cubic Pd7Ti [Fm-3m]; r2SCAN; calculated band-gap energy 0.00 eV
rhombohedral Nb4AgLi3O12 [R3]; HSE06; calculated band-gap energy 4.00 eV
CsKSnClF3 [C2/m]; HSE06; calculated band-gap energy 4.97 eV
cubic In2RbAsF6 [F-43m]; HSE06; calculated band-gap energy 1.67 eV
cubic AlBa2SbO6 [Fm-3m]; HSE06; calculated band-gap energy 3.27 eV
trigonal In3SeCl7 [P3m1]; HSE06+D3; calculated band-gap energy 3.74 eV
tetragonal BeAg2SiTe4 [I-4]; HSE06; calculated band-gap energy 1.70 eV
tetragonal RbN4Br [I4/mmm]; r2SCAN+rVV10; calculated band-gap energy 3.01 eV
Mg2GeO4 [Pnma]; HSE06; calculated band-gap energy 5.50 eV [measured: Mg2GeO4 (spinel, Fd-3m): optical gap 5.1 eV (film, spectroscopic ellipsometry)]
hexagonal Li6B2H [P-6m2]; r2SCAN; calculated band-gap energy 0.00 eV
orthorhombic TcYB2 [Pnma]; r2SCAN; calculated band-gap energy 0.00 eV
orthorhombic Cu2KSb4 [Fddd]; r2SCAN+rVV10; calculated band-gap energy 0.00 eV